Computed values

Q: What does r2SCAN give for nickel digermanide (space group I4/mcm)?
A: The volume is 14.3 Å³ per atom.

Task: estimate the HSE06 result for BaCaCu4In2 (space group Pmm2).
Answer: volume 22.2 Å³ per atom

Task: estimate the HSE06 result for yttrium manganese cobalt germanide (YMnCoGe2) (space group F222) (remark: doubtful: the cell isn't fully relaxed).
Answer: volume 17.7 Å³ per atom

Q: What does MACE-MPA-0 (machine-learned potential) give for barium copper nickel germanide (Ba2CuNiGe6) (space group Amm2) (P = 8 GPa)?
A: The volume is 19.3 Å³ per atom.